DFT results

When the gas-phase reaction SeH2 + H2O → SeH(OH) + H2 is calculated with transition-state theory on r2SCAN-D4//PBE0-D3(BJ) (remark: not checked against measurements; the barrier from the reactants' complex may be much higher), the log10 of the pseudo-first-order rate coefficient (s⁻¹) at 200 °C under 100 Pa of the co-reactant is -34.8, the log10 of the pseudo-first-order rate coefficient (s⁻¹) at 300 °C under 100 Pa of the co-reactant is -28.0 and the log10 of the pseudo-first-order rate coefficient (s⁻¹) at 400 °C under 100 Pa of the co-reactant is -23.3.
When the gas-phase reaction MoOCl3 + NH3 → MoOCl2(NH2) + HCl is calculated with transition-state theory on ωB97M-V//PBE0-D3(BJ) (remark: not checked against measurements; the barrier from the reactants' complex may be much higher), the log10 of the pseudo-first-order rate coefficient (s⁻¹) at 200 °C under 100 Pa of the co-reactant is -1.8, the log10 of the pseudo-first-order rate coefficient (s⁻¹) at 300 °C under 100 Pa of the co-reactant is -1.0 and the log10 of the pseudo-first-order rate coefficient (s⁻¹) at 400 °C under 100 Pa of the co-reactant is -0.4.
We ran transition-state theory on PBE0-D3(BJ) on the gas-phase reaction IrCl(CO)2 + NH3 → Ir(NH2)(CO)2 + HCl (remark: not checked against measurements; the saddle lies below the separated products; a lower saddle may have been missed; the barrier from the reactants' complex may be much higher) and found that its log10 of the pseudo-first-order rate coefficient (s⁻¹) at 200 °C under 100 Pa of the co-reactant is -2.7, its log10 of the pseudo-first-order rate coefficient (s⁻¹) at 300 °C under 100 Pa of the co-reactant is -1.8 and its log10 of the pseudo-first-order rate coefficient (s⁻¹) at 400 °C under 100 Pa of the co-reactant is -1.1.
We ran transition-state theory on ωB97M(2)//PBE0-D3(BJ) on the gas-phase reaction RhCp(chd) + H2 → RhH(chd) + CpH (chd: 1,3-cyclohexadiene) (remark: not checked against measurements; the saddle lies below the separated products; oxidative addition wasn't searched) and found that its log10 of the pseudo-first-order rate coefficient (s⁻¹) at 200 °C under 100 Pa of the co-reactant is -19.4, its log10 of the pseudo-first-order rate coefficient (s⁻¹) at 300 °C under 100 Pa of the co-reactant is -14.3 and its log10 of the pseudo-first-order rate coefficient (s⁻¹) at 400 °C under 100 Pa of the co-reactant is -10.7.